Simulation summary

compound; symmetry; method; MLIP-relaxed volume [Å³ per atom]; MLFF-predicted E_form after MLFF relaxation [eV atom⁻¹]; ΔE_MLIP vs. competing phases (all phases MLIP-relaxed) [meV/atom]
La2BN3; P2_1/c, #14; the learned potential PET-MAD, at its own relaxed structure and not DFT's; 14.49; -1.465; 120
BaIrTe3; C2/m; the learned potential PET-MAD, at its own relaxed structure and not DFT's; 29.86; -0.940; 139